First-principles data

At the BEEF-vdW level, monoclinic SnWS₃Se [C2/m] shows a density of states within about 0.4 eV of the Fermi energy of 0.448 states/eV per atom.

According to rev-vdW-DF2, rhombohedral Hf₆ZrCN₆ [R3m] has a density of states within about 0.4 eV of the Fermi energy of 0.271 states/eV per atom.

At the DFT (r2SCAN) level, Zr3CAs [Cmcm] shows a density of states within about 0.4 eV of the Fermi energy of 0.398 states/eV per atom.

At the revTPSS level, a neutral missing Yb atom in cubic Ba₂YbReO₆ [Fm-3m] (40-atom cell) shows a density of states within about 0.4 eV of the Fermi energy of 0.442 states/eV per atom.

At the hybrid DFT (HSE06) level, In at the Si position in tetragonal Hf₃Si₂ [P4/mbm] (1 in 12) shows a density of states within about 0.4 eV of the Fermi energy of 0.516 states/eV per atom.

According to r2SCAN-L, Pd at the In position in inverse perovskite Sc₃InN (25% Pd) has a density of states within about 0.4 eV of the Fermi energy of 0.516 states/eV per atom.

According to MS2, trigonal Cs₂TaCl₆ [P-3m1] has a density of states within about 0.4 eV of the Fermi energy of 0.825 states/eV per atom.

At the hybrid DFT (HSE06) level, Sn at the Bi position in tetragonal Cu₃BiSe₄ [I-42m] (1 in 4) shows a density of states within about 0.4 eV of the Fermi energy of 0.283 states/eV per atom.

According to DFT (PBEsol), a neutral missing Ir atom (site 1 of 3) in monoclinic V₂Ru₃Ir₃ [Pm] (32-atom cell) has a density of states within about 0.4 eV of the Fermi energy of 0.957 states/eV per atom.

At the DFT-LDA level, a substitutional Pb impurity (site 1 of 4) in trigonal Al [P31m] (1 in 54) (remark: doubtful) shows a density of states within about 0.4 eV of the Fermi energy of 0.458 states/eV per atom.

According to hybrid DFT (HSE06), a neutral Pd antisite on the Mg site in trigonal Mg₃Y₃PdCuAl [P3] (27-atom cell) has a density of states within about 0.4 eV of the Fermi energy of 0.608 states/eV per atom.

According to DFT (PBEsol), monoclinic AlInGa₆As₂Sb₆ [Cm] has a density of states within about 0.4 eV of the Fermi energy of 0.067 states/eV per atom and an energy of mixing ΔE_mix (reference states: InGa₃AsSb₃ and AlGa₃AsSb₃, both in space group P3m1) of -0.275 meV per atom.

According to vdW-DF-cx, La at the Ta position in 1T-TaS₂ [P-3m1] (1 in 9) has a density of states within about 0.4 eV of the Fermi energy of 0.462 states/eV per atom.

At the DFT-LDA level, B at the Te position in rock-salt GaTe [Fm-3m] (6.25% B) shows a density of states within about 0.4 eV of the Fermi energy of 0.354 states/eV per atom.

According to HSE06+D3(BJ), Br at the Te position in trigonal Zr₄S₂Se₅Te [P3m1] (1 in 4) has a density of states within about 0.4 eV of the Fermi energy of 0.196 states/eV per atom.

At the DFT (r2SCAN) level, monoclinic La₈P₄Se₃ [C2/m] shows a density of states within about 0.4 eV of the Fermi energy of 0.553 states/eV per atom, a Hill shear modulus of 38.24 GPa, a VRH Young's modulus of 96.38 GPa, a polycrystalline Poisson's ratio ν (Hill average) of 0.260, an aggregate compressional wave velocity V_P of 4.638 km/s and a S-wave velocity of the polycrystalline material of 2.640 km/s.

At the HISS level, orthorhombic Sc₃GeTe₂ [Fddd] shows a density of states within about 0.4 eV of the Fermi energy of 0.326 states/eV per atom.

At the r2SCAN+rVV10 level, Ge at the Al position (2-fold site) in tetragonal RhAl₃ [P4₂/mnm] (1 in 24) shows a density of states within about 0.4 eV of the Fermi energy of 0.206 states/eV per atom.

At the SOGGA11 level, a neutral missing Ti atom (site 2 of 2) in orthorhombic Ti₃Rh₂NiGaAl₂ [Amm2] (27-atom cell) shows a density of states within about 0.4 eV of the Fermi energy of 0.651 states/eV per atom.

According to DFT (PBEsol), a neutral missing Pd atom (next to 10 Pd and 2 Pt) in trigonal Pt₂Pd₇ [P-31m] (27-atom cell) has a density of states within about 0.4 eV of the Fermi energy of 1.608 states/eV per atom.

According to DFT (r2SCAN), a neutral missing Pt atom in trigonal Mg₃Pt₂PdGa₃ [P31m] (27-atom cell) has a density of states within about 0.4 eV of the Fermi energy of 0.317 states/eV per atom.

According to DFT (PBEsol), orthorhombic CoAuIn [Imma] has a density of states within about 0.4 eV of the Fermi energy of 0.913 states/eV per atom, a spin polarization P close to the Fermi level of -47.64 % and a maximum atom-resolved spin moment of 0.812 μ_B.

At the DFT (PBEsol) level, tetragonal Sr₂MgIr₄Ge₃ [P-4m2] shows a density of states within about 0.4 eV of the Fermi energy of 0.379 states/eV per atom.

According to DFT (r2SCAN), Zn at the Ni position in monoclinic Hf₃NiSi₃ [C2/m] (1 in 6) (remark: doubtful: the average over energy may be far from the value at the Fermi level itself, and can even change the other way) has a density of states within about 0.4 eV of the Fermi energy of 0.390 states/eV per atom.

At the revTPSS level, Cl at the C position in trigonal TaMo₃CN₃ [P3m1] (1 in 4) (remark: doubtful: the average over energy may be far from the value at the Fermi level itself, and can even change the other way) shows a density of states within about 0.4 eV of the Fermi energy of 0.370 states/eV per atom.

According to DFT (r2SCAN), Cu at the Ni position (site 1 of 3) in orthorhombic Cr₃Ni₅ [Cmmm] (1 in 20) (remark: doubtful) has a density of states within about 0.4 eV of the Fermi energy of 1.038 states/eV per atom, a spin polarization P close to the Fermi level of 18.99 %, a total spin magnetic moment of the cell of 17 μ_B and a maximum atom-resolved spin moment of 2.738 μ_B.

According to DFT (r2SCAN), Bi at the Pt position in L12 PtNi₃ (1 in 8) has a density of states within about 0.4 eV of the Fermi energy of 1.041 states/eV per atom, a spin polarization P close to the Fermi level of -69.28 % and a maximum atom-resolved spin moment of 0.879 μ_B.

According to DFT (PBEsol), Cu at the vanadium position in L12 VRh₃ (1 in 8) has a density of states within about 0.4 eV of the Fermi energy of 0.825 states/eV per atom.

According to DFT-LDA, neutral H at an interstitial site in triclinic Ag₇Al [P-1] (24-atom cell) has a density of states within about 0.4 eV of the Fermi energy of 0.257 states/eV per atom.

At the DFT (PBEsol) level, Ag at the Zn position in tetragonal AuCu₄Zn₄ [I4/mmm] (1 in 12) (remark: doubtful) shows a density of states within about 0.4 eV of the Fermi energy of 0.301 states/eV per atom.

At the DFT-LDA level, Sc substituting for Nb in beta-Nb2C [P-31m] (1 in 18) shows a density of states within about 0.4 eV of the Fermi energy of 0.564 states/eV per atom.

According to revTPSS, a neutral missing B atom in tetragonal CaPt₂B₂C [I4/mmm] (30-atom cell) has a density of states within about 0.4 eV of the Fermi energy of 0.217 states/eV per atom.